DFT results

## tetragonal uranium cobalt beryllium silicide (U₂Co₃BeSi₄) (space group P-4m2, #115)
DFT (r2SCAN) results
shortest Co–Si bond length: 2.27 Å
shortest Be–Si bond length: 2.31 Å
shortest U–Si bond length: 2.98 Å